HSE06 ΔSCF on r2SCAN geometries predicts that an O atom (of a hydroxyl; neighbours Zn at 2.07 Å (which has 4 O), In at 2.22 Å (6 O), In at 2.29 Å (6 O); H at 0.975 Å; 0.97 Å from the defect) at interstitial H (charge -1; as a hydroxyl; nearest metals Zn at 2.3 Å, Zn at 2.5 Å, In at 2.6 Å, In at 2.6 Å and Ga at 3.0 Å) in a-InGaZnO4 obtained at a quenching rate of 3 K ps⁻¹ (remark: a learned potential made the glass; it may ionize in a larger cell; metals trap two of the electrons, and in HSE06 such forms are almost never as stable as charge +1; without the cell's charged background, about 0.2 eV higher per unit of positive charge) has a ΔBE(O 1s) relative to the O mean in the defect-free film of 1.97 eV.
r2SCAN+rVV10 gives the reaction Si-O + H2 → Si-H + H-O of one molecule with one Si-O bond in amorphous organosilica (SiCOH) with a quarter of its siloxane linkages replaced by Si-CH2-Si (represented by Si32C16O48H32) (attack on Si bonded to 3 O and 1 C, cleaving one 1.63 Å bond to O that bridges 2 Si at 127°, site chosen for low TS energy) (remark: the glass is a bond-switching model) a change in zero-point energy on forming the prereaction complex from the gas-phase molecule and the empty glass of 0.07 eV and a zero-point contribution to the energy of reaction (referenced to the isolated molecule and pristine glass) of 0.24 eV.
r2SCAN predicts that an O atom (bonded to 2 In, 1 Ga and 1 Zn; 2.69 Å from the defect) at interstitial H (charge +1; as a hydroxyl; nearest metals Ga at 2.4 Å, In at 2.6 Å, In at 2.9 Å, In at 2.9 Å and In at 3.1 Å) in amorphous indium gallium zinc oxide with an atomic ratio of In:Ga:Zn = 3:2:1 (remark: such values missed their lab check; a learned potential made the glass; includes a lasting rearrangement of the glass; the sign means little, as η is near 1) has a NQCC C_Q for ¹⁷O of -2.54 MHz and a quadrupole asymmetry parameter η of 0.92.
HSE06 on r2SCAN+rVV10 geometries predicts that polar orthorhombic (Pca21) HfO2 with Al on 6.25% of the cation sites and compensating vacancies on 1.56% of the O sites (Hf30Al2O63 SQS (one configuration), (111) film strained biaxially by -2%, collective polarization reversal, o-t-o path) (remark: not checked against measurements; the polar phase is strongly distorted; the tetragonal structure is distorted) has a ferroelectric switching barrier of 40.4 meV per formula unit.